DFT results

| Formula | Symmetry | Method | Heat of formation [eV atom⁻¹] |
|---|---|---|---|
| CsAs2Te4 | P-1, No. 2 | r2SCAN+rVV10 | -0.27 |